{"formula": "Ga2O3(010) (β phase) after fluorination, 2.9 terminal and 8.7 bridging F atoms per nm²", "case": "Hf atom (in Cl3Hf; bonded to 3 Cl, and to 3 F of the surface) of reacted HfCl4 (split into Cl3Hf (on F and Ga) and Cl (on Ga)), surface coverage 0.73 nm⁻²", "xc": "r²SCAN+rVV10", "remark": "the surface is metastable, as it has a lower form; other products may be lower", "Hf-Cl bond length (min) [Å]": 2.29, "d_max(Hf–Cl) [Å]": 2.47, "closest Hf–F contact distance to the surface [Å]": 1.98, "longest Hf–F bond length to the surface [Å]": 2.34, "z coordinate relative to the highest non-hydrogen atom of the slab without adsorbate [Å]": 0.9}